Calculated properties

SevenNet-0 (machine-learned potential) predicts that PtPdF₈ (Imm2) (remark: doubtful: the cell and its end members may not have kept one structure) has a ΔH_mix relative to PdF₄ (I41md) and PtF₄ (I41md) of 4.061 meV/atom.